Calculated properties

## tetragonal Ir4Mg3Ta (space group #123)
SevenNet-0 (machine-learned potential) results
atomic volume: 15.8 Å³ per atom

## trigonal SSe5Zn6 (space group #157)
DFT (r2SCAN) results
calculated band gap Eg: 2.03 eV